## baddeleyite-type HfO<sub>2</sub>, (Ba<sub>Hf</sub>–F<sub>O</sub>) defect complex
HSE results
E<sub>b</sub> (Ba<sub>Hf</sub><sup>-2</sup> + F<sub>O</sub><sup>+1</sup> -> (Ba<sub>Hf</sub>–F<sub>O</sub>)<sup>-1</sup>, energy cost of separating the pair): 1.02 eV
E<sub>b</sub> (Ba<sub>Hf</sub><sup>-2</sup> + F<sub>O</sub><sup>-1</sup> -> (Ba<sub>Hf</sub>–F<sub>O</sub>)<sup>-3</sup>, energy cost of separating the pair): 0.98 eV